Computed values

trigonal Co1 Ga6 Ni2(10$\bar{1}$0) (space group P$\bar{3}$m1) (d$_{slab}$ = 13.8 Å) was studied in DFT-r2SCAN, where its density of states N(E) averaged over approximately E$_F$ ± 0.2 eV equals 0.521 states/eV per atom. tetragonal Bi1 O2 Sc2(101) (space group I4/mmm) (d$_{slab}$ = 7.0 Å) was studied in DFT-r2SCAN (remark: doubtful), where its density of states N(E) averaged over approximately E$_F$ ± 0.2 eV equals 0.205 states/eV per atom. Within rev-vdW-DF2, hexagonal C2 Se1 Sn1 V4(11$\bar{2}$0) (space group P$\bar{6}$m2) (d$_{slab}$ = 4.6 Å) is found to have a density of states N(E) averaged over approximately E$_F$ ± 0.2 eV of 0.646 states/eV per atom. Within DFT-PBEsol, tetragonal Ag1 Pd2 Zr1(110) (space group P4/mmm) (d$_{slab}$ = 4.8 Å) is found to have a density of states N(E) averaged over approximately E$_F$ ± 0.2 eV of 0.396 states/eV per atom. Within DFT-PBEsol, a thin film exposing the (110) face of Ca1 Ru1 Y2 (thickness: approx. 10 Å, indexing: ordered cell, substitution: Mg for outermost Ca) is found to have a density of states N(E) averaged over approximately E$_F$ ± 0.2 eV of 0.899 states/eV per atom. Within MS-PBEl, the (100) surface of Zr2Pt2Ga (space group C2/c) (17.7 Å film) is found to have a density of states N(E) averaged over approximately E$_F$ ± 0.2 eV of 0.767 states/eV per atom. Within DFT-PBEsol, tetragonal Co1 Pt2 Zr1(100) (space group I4/mmm) (d$_{slab}$ = 5.8 Å) is found to have a density of states N(E) averaged over approximately E$_F$ ± 0.2 eV of 1.205 states/eV per atom, a spin polarisation in the vicinity of the Fermi level of -32.89 % and a maximum local spin moment of 1.742 μ_B. tetragonal Cu1 In1 Ni2(100) (space group I4/mmm) (d$_{slab}$ = 3.8 Å) was studied in DFT-r2SCAN, where its density of states N(E) averaged over approximately E$_F$ ± 0.2 eV equals 0.799 states/eV per atom. The (11-20) surface of FeCo5Pd2 (space group P3m1) (5.1 Å film) was studied in HSE12 (remark: doubtful: the cells may be in different spin or electronic states, so their differences needn't come from the stated change), where its density of states N(E) averaged over approximately E$_F$ ± 0.2 eV equals 0.095 states/eV per atom, its spin polarisation in the vicinity of the Fermi level equals 83.66 % and its maximum local spin moment equals 3.397 μ_B. Within DFT-r2SCAN, the (010) surface of TiPtSi2 (space group Pmn21) (5.6 Å film) is found to have a density of states N(E) averaged over approximately E$_F$ ± 0.2 eV of 0.656 states/eV per atom. Within DFT-r2SCAN, the (11-20) surface of TiVInC (space group P63mc) (7.6 Å film) is found to have a density of states N(E) averaged over approximately E$_F$ ± 0.2 eV of 0.612 states/eV per atom. Within r2SCAN+rVV10, orthorhombic Ir2 Pt1(001) (space group Cmcm) (d$_{slab}$ = 9.6 Å) is found to have a density of states N(E) averaged over approximately E$_F$ ± 0.2 eV of 1.294 states/eV per atom. trigonal ordered TaW$_{4.5}$Mo$_{0.5}$(10$\bar{1}$0) (space group P$\bar{3}$m1) (d$_{slab}$ = 7.8 Å) was studied in DFT-PBEsol, where its density of states N(E) averaged over approximately E$_F$ ± 0.2 eV equals 0.806 states/eV per atom. Within vdW-DF, a nanosheet of orthorhombic Br1 Co1 Te1 (space group Pmmn) (2 monolayers) is found to have a density of states N(E) averaged over approximately E$_F$ ± 0.2 eV of 0.466 states/eV per atom and a maximum local spin moment of 0.017 μ_B. A (001) film of CrAl2 (about 12 Å thick, with Ga for the outermost Al) was studied in HSEsol, where its density of states N(E) averaged over approximately E$_F$ ± 0.2 eV equals 0.351 states/eV per atom, its spin polarisation in the vicinity of the Fermi level equals -24.02 % and its maximum local spin moment equals 3.705 μ_B. hexagonal Cu6 La2 Sr1(10$\bar{1}$0) (space group P6/mmm) (d$_{slab}$ = 19.1 Å) was studied in DFT-r2SCAN, where its density of states N(E) averaged over approximately E$_F$ ± 0.2 eV equals 0.689 states/eV per atom. Within r2SCAN+SOC, hexagonal Bi2 Ga1 Hf6(10$\bar{1}$0) (space group P$\bar{6}$2m) (d$_{slab}$ = 6.6 Å) is found to have a density of states N(E) averaged over approximately E$_F$ ± 0.2 eV of 0.979 states/eV per atom. Within DFT-HSE06, tetragonal Cu1 Ir4(101) (space group I4/m) (d$_{slab}$ = 6.4 Å) is found to have a density of states N(E) averaged over approximately E$_F$ ± 0.2 eV of 0.667 states/eV per atom. Within DFT-PBEsol, orthorhombic Ni1 Pt3(110) (space group Pmmm) (d$_{slab}$ = 6.6 Å) is found to have a density of states N(E) averaged over approximately E$_F$ ± 0.2 eV of 1.909 states/eV per atom, a spin polarisation in the vicinity of the Fermi level of -37.18 % and a maximum local spin moment of 0.858 μ_B. Within DFT-HSE06, the (11-20) surface of CaLa2P (space group R-3m) (8.0 Å film) is found to have a density of states N(E) averaged over approximately E$_F$ ± 0.2 eV of 0.856 states/eV per atom. Within MVS, orthorhombic Fe1 Pt2 V1(100) (space group Pmmn) (d$_{slab}$ = 6.4 Å) (remark: doubtful) is found to have a density of states N(E) averaged over approximately E$_F$ ± 0.2 eV of 0.839 states/eV per atom, a spin polarisation in the vicinity of the Fermi level of -47.89 % and a maximum local spin moment of 3.212 μ_B. Within DFT-r2SCAN, a thin film exposing the (100) face of Ca1 Mn2 N1 P1 (thickness: approx. 7 Å, indexing: ordered cell, substitution: Ni for outermost Mn) is found to have a density of states N(E) averaged over approximately E$_F$ ± 0.2 eV of 0.570 states/eV per atom, a spin polarisation in the vicinity of the Fermi level of -15.50 % and a maximum local spin moment of 1.728 μ_B. Within r2SCAN+SOC, monoclinic C2 Hf1 N3 Ti4(001) (space group C2/m) (d$_{slab}$ = 4.8 Å) is found to have a density of states N(E) averaged over approximately E$_F$ ± 0.2 eV of 0.337 states/eV per atom. The (001) surface of Sr3Au2Sn2 (space group C2/m) (7.6 Å film) was studied in DFT-PBEsol, where its density of states N(E) averaged over approximately E$_F$ ± 0.2 eV equals 0.963 states/eV per atom. RhPt2B (space group Pmmn) was studied in WC, where its density of states N(E) averaged over approximately E$_F$ ± 0.2 eV equals 0.687 states/eV per atom. A thin film exposing the (001) face of Si1 Ta1 Zr1 (thickness: approx. 7 Å, indexing: ordered cell) was studied in HSE03+SOC, where its density of states N(E) averaged over approximately E$_F$ ± 0.2 eV equals 0.534 states/eV per atom. Within DFT-PBEsol, the (001) surface of MnFeB3 (space group Cmcm) (7.4 Å film) is found to have a density of states N(E) averaged over approximately E$_F$ ± 0.2 eV of 0.480 states/eV per atom, a spin polarisation in the vicinity of the Fermi level of -22.37 % and a maximum local spin moment of 2.292 μ_B. orthorhombic Cu2 Y3 (space group Cmmm) was studied in MS0, where its density of states N(E) averaged over approximately E$_F$ ± 0.2 eV equals 0.893 states/eV per atom. hexagonal Bi1 Pd2(10$\bar{1}$0) (space group P$\bar{6}$2m) (d$_{slab}$ = 20.0 Å) was studied in r2SCAN+SOC, where its density of states N(E) averaged over approximately E$_F$ ± 0.2 eV equals 0.473 states/eV per atom. orthorhombic Ag1 Pd1 Sc1 (space group Cmcm) was studied in vdW-DF-cx, where its density of states N(E) averaged over approximately E$_F$ ± 0.2 eV equals 0.484 states/eV per atom. Within DFT-r2SCAN, monoclinic Ag1 Ca2 Cu2(010) (space group C2/c) (d$_{slab}$ = 11.1 Å) is found to have a density of states N(E) averaged over approximately E$_F$ ± 0.2 eV of 0.493 states/eV per atom. Within DFT-r2SCAN, cubic Pt1 Sb1 Te1(001) (space group P2$_1$3) (d$_{slab}$ = 13.1 Å) is found to have a density of states N(E) averaged over approximately E$_F$ ± 0.2 eV of 0.310 states/eV per atom.